First-principles data

interstitial C at the asymmetric 52.2° grain boundary (3 -4 0)/(2 -11 10) (Σ75) in bcc W, site ranked 2 of 135 from the most stable by a learned potential, 0.66 solute atoms per nm²; DFT (r2SCAN); nearest-neighbour C–W spacing (minimum) 2.16 angstrom; QTAIM (Bader) atomic charge of the C solute -1.58 e; Voronoi polyhedron volume of the C impurity 11.1 Å³